Within r2SCAN meta-GGA, TiIrCo2 (space group P4/mmm) is found to have a D_calc of 12.13 g cm⁻³, a mean nearest-neighbor separation of 2.585 Å, a cell length a of 3.656 Å, a c-axis length of 3.664 Å and an average of the 12 shortest interatomic distances from the Co site of 2.587 Å.